Computed values

1. CdH12TeO9 (R3, No. 146): GW (G0W0@HSE06) calculated E_g^dir 7.269 eV
2. TiPdAu6 (C2/m), +2% uniaxial strain along [100]: EAM (force field) V/N 17 Å^3/atom